DFT results

We ran LAK ΔSCF on r2SCAN geometries on an In atom (neighbours O at 2.09, 2.17, 2.17, 2.23 and 2.53 Å; H at 1.86 Å; nearest metal Zn at 3.01 Å; 1.86 Å from the defect) at an O vacancy holding one H (charge +1; as H on metal; the missing O was bonded to 2 In and 1 Zn; nearest metals In at 2.1 Å, In at 2.1 Å, Zn at 2.3 Å, Ga at 2.9 Å and Zn at 3.1 Å) in non-crystalline InGaZnO4 (remark: not checked against measurements; a learned potential made the glass; the structure isn't a minimum in HSE06; without the cell's charged background, about 0.2 eV higher per unit of positive charge) and found that its indium 3d core-level binding energy minus its mean value in the film without defects is 0.26 eV.